DFT results

Within DFT (PBEsol), a hexagonal InS2Sc(11-20) slab (P63/mmc) (5.5 Å thick film) is found to have an electron affinity of 3.5 eV.